Calculated properties

1. hexagonal La2O3 (space group P-3m1), silicon–yttrium complex (Si(La)–Y(La)), charge 0, spin 1/2, about Cs symmetry, nucleus: La with 7 O at 2.35 to 2.76 Å, 3.98 Å from the atom with the most spin, mean of 2 alike: HSE06 (remark: this charge is never the stable one; the isotropic part lacks core polarization) A_iso(¹³⁹La) 25.3 MHz, lanthanum-139 axial hyperfine parameter b (with A∥ = a + 2b) -0.45 MHz